DFT results

a collision-limit estimate on ωB97M-V//PBE0-D3(BJ) run on gas-phase reaction SnI → Sn + I (remark: not checked against measurements; spin-orbit coupling is treated only roughly) finished: log10(k∞,max/s⁻¹) at 200 °C = -12.8, log10(k∞,max/s⁻¹) at 300 °C = -8.2, log10(k∞,max/s⁻¹) at 400 °C = -4.9
HSE06 on r2SCAN+rVV10 geometries run on freestanding (111)-oriented HfO₂ thin film 3 cation layers thick, cut from the ferroelectric orthorhombic Pca2_1 phase, top and bottom surfaces each with 4 adsorbed H₂O per 45 Å² cell, polar direction c (remark: not checked against measurements; includes the effect of the field from its faces' net charge) finished: surface excess energy per unit area relative to the parent crystal and gaseous H₂O at 0 K, averaged over both sides = -0.155 J/m², energy with respect to the bulk monoclinic (P21/c) phase and isolated H₂O at 0 K = 0.2 meV per cation
DD-PBE0 on HSE06 geometries run on silicon, substitutional Cd atom, charge -1, spin 1/2, about Cs symmetry, nucleus: Si with 4 Si at 2.34 to 2.36 Å, 6.12 Å from the atom with the most spin (remark: sensitive to the k-mesh; the isotropic part lacks core polarization) finished: ²⁹Si isotropic hf coupling (Axx + Ayy + Azz)/3 = -7.04 MHz, silicon-29 dipolar hyperfine coupling constant (A∥ − A_iso)/2 = -2.88 MHz
r2SCAN+rVV10 run on initially bare Si0.5Ge0.5(100), with buckled dimers (p(2×2)), after adsorbing 16.3 F per nm², 1.23 nm² surface cell (remark: a rebuilt layer, which a real surface needn't reach; one random arrangement of the alloy) finished: mean q_Bader(Si) before modification, lifted surface Si bonded to 3 added F atoms = 0.04 e, average Bader atomic charge after the modification, for lifted surface Si bonded to 3 of the added F = 2.68 e, mean d(Si–Ge) of intact back bonds before modification (lifted surface Si bearing 3 added F) = 2.419 Å, mean interatomic distance r(Si–Ge) in the modified structure for intact back bonds of outward-displaced surface Si coordinated by 3 added F = 2.370 Å
RPBE on r2SCAN+rVV10 geometries run on single Nb atom on free-standing monolayer 1H-MoSe₂ with a single Mo vacancy (remark: the same calculation in r2SCAN+rVV10 missed its lab check) finished: E_bind at the most favourable binding site, free-atom reference, positive when bound = 12.41 eV, energy of the most strongly bound site measured from the adatom state on the pristine sheet = -10.71 eV
DFT (r2SCAN) run on non-crystalline In-Zn oxide of metal composition In:Zn = 1:3, O atom (bonded to 2 In and 2 Zn; 3.28 Å from the defect) at an O vacancy (charge 0; the missing O was bonded to 1 In and 3 Zn; nearest metals Zn at 1.7 Å, Zn at 1.9 Å, In at 2.2 Å, Zn at 2.4 Å and Zn at 3.1 Å) (remark: not checked against measurements; a learned potential made the glass; it may ionize in a larger cell; with the core hole its sign may differ) finished: initial-state chemical shift of the O 1s binding energy from its mean in the defect-free film = -0.21 eV, initial-state chemical shift of the O 1s XPS binding energy from the same atom's defect-free value = -0.07 eV
HSE06 on r2SCAN geometries run on amorphous InGaZnO4 of low density (5.53 g/cm³), O atom (bonded to 1 In, 1 Ga and 1 Zn; 2.82 Å from the defect) at an O vacancy holding two H (charge 0; as two H on metals; the missing O was bonded to 1 In, 1 Ga and 1 Zn; nearest metals Zn at 2.6 Å, In at 2.6 Å, Ga at 2.7 Å, Zn at 2.9 Å and Zn at 3.2 Å) (remark: such values missed their lab check; a learned potential made the glass) finished: nuclear quadrupole coupling constant C_Q of ¹⁷O = 5.04 MHz
DFT (r2SCAN) run on amorphous In-Ga-Zn-O (In:Ga:Zn = 1:3:2), O atom (bonded to 3 Ga; 2.69 Å from the defect) at an O vacancy (charge 0; the missing O was bonded to 3 Ga; nearest metals Ga at 1.4 Å, Ga at 1.7 Å, Ga at 2.1 Å, Ga at 3.5 Å and Ga at 3.5 Å) (remark: such values missed their lab check; a learned potential made the glass) finished: nuclear quadrupole coupling constant C_Q of ¹⁷O = 4.76 MHz, η (EFG) = 0.40
r2SCAN+rVV10 run on Ta₂O₅ in the amorphous state, reaction Ta-O + NH3 → Ta-NH2 + H-O of one molecule with one Ta-O bond, state: pre-reaction complex, site: one bond selected for low TS energy, length: 2.04 Å, attacked Ta neighbours: 6 O, leaving O neighbours: 2 Ta, bond angle at leaving O: 159° (remark: a learned potential made the glass; other bonds change too) finished: attacked-Ta Bader charge = 2.97 e, Bader charge of the leaving oxygen = -1.13 e, partial charge (Bader) on the molecule's N = -1.33 e, atoms-in-molecules (AIM) net charge of the transferred hydrogen = 0.47 e
PBEsol ΔSCF on r2SCAN+rVV10 geometries run on O(2×1)/Mo(110) with threefold-hollow adsorption at θ_O = 0.5, surface Mo atom (bonded to O and 10 Mo, and to O and Ru of the adsorbate; 1.1 Å below the adsorbate-free surface's top heavy atom) beside reacted RuO4 (split into O3Ru (on Mo) and O (on Mo)), adsorbed at an areal density of 0.89/nm² (remark: its lab check passed, but had no case like this; other products may be lower) finished: binding energy Eb of the molybdenum 3d5/2 level with respect to the Fermi energy after calibration to one experimental line = 228.18 eV, Mo 3d5/2 CLS relative to the substrate component = 0.29 eV
DFT-LDA run on 4-layer WS₂ with AbA BcB CbC AcA stacking, stacking written from the bottom layer up, anion sites capitalized (remark: not checked against measurements) finished: atom-averaged electrostatic potential of layer 2 minus that of layer 1 (counting from the bottom) = -66.7 mV, atom-averaged electrostatic potential of layer 3 minus that of layer 2 (counting from the bottom) = 0.0 mV, atom-averaged electrostatic potential of layer 4 minus that of layer 3 (counting from the bottom) = 66.7 mV
PBE0-D3(BJ)//ωB97X-D3(BJ) run on gas-phase reaction Hf(CH3O)3Cp + Si(OH)(NH2)3 → Hf(OSi(NH2)3)(CH3O)3 + CpH, second reactant: a molecular model of a silanol on nitride; surface modeled: silicon nitride (remark: not checked against measurements; the new group bends back onto the metal, which a surface may not allow) finished: 298 K reaction enthalpy = -18.2 kJ mol⁻¹
HSE06-D3(BJ) on r2SCAN+rVV10 geometries run on parallel bilayer of H-MoTe2 in AbA AbA stacking, strain: -1% biaxial, stacking order: bottom → top, anions: uppercase (remark: not checked against measurements; sensitive to the layer spacing, which this method didn't relax) finished: relative energy with respect to AbA BcB stacking = 175.52 meV per unit cell
PBEsol ΔSCF on r2SCAN+rVV10 geometries run on clean Ta(110) surface, surface Ta atom (bonded to H and 10 Ta, and to O of the adsorbate; level with the adsorbate-free surface's top heavy atom) beside reacted MeOH (split into CH3O (on Ta) and H (on Ta)), adsorbed at an areal density of 0.81/nm² (remark: other products may be lower) finished: binding energy Eb of the tantalum 4f7/2 level with respect to the Fermi energy after calibration to one experimental line = 22.19 eV, Ta 4f7/2 CLS relative to the substrate component = 0.63 eV
DFT (r2SCAN) run on Mg-doped InAs (F-43m, 6.25% of In sites substituted, 1.1×10²¹ cm⁻³), periodically repeated neutral impurity, at the pure host's r2SCAN+rVV10 lattice constants, SOC not included (remark: not checked against measurements) finished: ratio of free-hole concentration to dopant concentration = 1
a collision-limit estimate on r2SCAN-D4//PBE0-D3(BJ) run on gas-phase reaction [Cu(OiPr)]2 → 2 Cu(OiPr) (remark: not checked against measurements) finished: log10(k∞,max/s⁻¹) at 200 °C = -7.6, log10(k∞,max/s⁻¹) at 300 °C = -2.9, log10(k∞,max/s⁻¹) at 400 °C = 0.4